Computed values

Formula  Symmetry  Functional  Formation energy [eV/atom]
CoMnF₆  R3̄  r2SCAN+U  -2.49
NaY2InS4  P2/m  HSEsol  -1.80
Tl₃AlF₆ (thallium hexafluoroaluminate)  R3̄m  PBE  -2.48
Li₃BaMg  Cm  PBEsol  -0.01
Tl₂PdI₂Br₄  I4/mmm  r2SCAN+rVV10  -0.56
YMn₂PO  Cmcm  r2SCAN+rVV10  -1.73
Pb₃BeO₄  P3̄  HSE06  -1.47
Nb2Ni3Al  R-3m  r2SCAN  -0.37
Li₃Ni₂RuO₆  C2  PBE0  -1.63
BaZrB2O6  P21  r2SCAN  -3.09
CsTlWO₄  Cm  HSEsol  -1.90
Hf₁₀Mo₃Si  P6₃/mmc  r2SCAN  -0.17